Computed values

Task: estimate the LDA result for a sheet of HfSn2Se6 (space group R-3) (1 layer).
Answer: electron affinity (EA) 6.00 eV

Task: estimate the r²SCAN result for a (11-20)-oriented surface of rhombohedral ordered Cd<sub>0.8</sub>Zn<sub>0.2</sub>S (space group R3m) (6.1-Å-thick slab).
Answer: electron affinity (EA) 3.89 eV

Q: What does GGA-PBEsol give for the (100) surface of RbBaBr3 (space group Pmmn) (9.8 Å film)?
A: The electron affinity (EA) is 2.10 eV.

Q: What does r²SCAN give for neutral P on the S site in a sheet of Ag<sub>2</sub>CdP<sub>2</sub>S<sub>6</sub> (33-atom host supercell) (remark: doubtful)?
A: The electron affinity (EA) is 5.45 eV.

Q: What does SCAN+rVV10 give for a (100)-oriented surface of tetragonal In<sub>2</sub>AlPAs<sub>2</sub> (space group I-4m2) (8.3-Å-thick slab)?
A: The electron affinity (EA) is 3.94 eV.

Q: What does HISS give for a (11-20)-oriented surface of trigonal In<sub>2</sub>AlN<sub>3</sub> (space group P-3m1) (7.9-Å-thick slab)?
A: The electron affinity (EA) is 4.69 eV.

Q: What does rVV10 give for a nanosheet of monoclinic TiSnSe<sub>4</sub> (space group P2/c) (1 ML)?
A: The electron affinity (EA) is 5.55 eV.

Q: What does r²SCAN give for a (11-20)-oriented surface of trigonal CsLiTeCl<sub>6</sub> (space group P312) (6.6-Å-thick slab)?
A: The electron affinity (EA) is 4.88 eV.

Q: What does r²SCAN give for a (010)-oriented surface of orthorhombic AgF<sub>2</sub> (space group Pbcn) (5.3-Å-thick slab)?
A: The electron affinity (EA) is 7.40 eV.

Q: What does TM give for the (110) surface of Cs2Al2P2S (space group C2/m) (11.2 Å film)?
A: The electron affinity (EA) is 1.22 eV.

Task: estimate the LAK result for the (001) surface of wolframite-type MgWO4 (space group P2/c) (9.9 Å film).
Answer: electron affinity (EA) 3.96 eV

Task: estimate the r²SCAN result for the (11-20) surface of HgBiAs (space group P3m1) (4.1 Å film).
Answer: electron affinity (EA) 4.09 eV

Task: estimate the LDA result for the (010) surface of Ga2NP (space group Cm) (3.5 Å film).
Answer: electron affinity (EA) 3.23 eV

Task: estimate the r²SCAN result for a (010)-oriented surface of monoclinic Ga<sub>3</sub>NAsSb (space group Cm) (7.6-Å-thick slab).
Answer: electron affinity (EA) 3.80 eV

Task: estimate the HISS result for a (100)-oriented surface of orthorhombic Rb<sub>2</sub>NiS<sub>2</sub> (space group Immm) (10.3-Å-thick slab).
Answer: electron affinity (EA) 1.32 eV

Task: estimate the HISS+SOC result for a (11-20)-oriented surface of trigonal Na<sub>2</sub>SrO<sub>2</sub> (space group P-3m1) (5.6-Å-thick slab).
Answer: electron affinity (EA) 1.40 eV